Formula  System  Method  Remark  Result
OH-terminated monoclinic HfO2(001) (7.6 bridging OH nm⁻²)  band of the Hf-O stretch of O bonded to two Hf (mixed with the antisymmetric Hf-O stretch of O bonded to three Hf; skeletal bend at Hf bonded to Cl and four O; one mode per cell) at the reacting site after the step O-H* + (O)2HfCl2* → (O)3HfCl* + HCl (earlier: HfCl4 binds at O-H and loses Cl as HCl, then the grafted group loses Cl as HCl to another O-H; one surface proton had also moved), A_cell = 1.1 nm²  PBEsol  not checked against measurements; the product may have lower forms; less sure, as it couples to atoms that were held  IR band intensity per simulation cell (electric field along the surface normal) 26 km/mol
a-SiO2 terminated by OH at an areal density of 4.1 nm⁻²  band of the bend of OH bonded to Si (the higher in wavenumber of 2 such; 2 modes per cell) at the reacting site before the step O-H* + O-MoCl4* → (O)2MoCl3* + HCl (earlier: MoCl5 binds at O-H and loses Cl as HCl), A_cell = 1.5 nm²  PBEsol  such values missed their lab check in r2SCAN+rVV10; one small patch, and a learned potential made the glass  harmonic band position averaged over modes with intensities as weights 873 cm^-1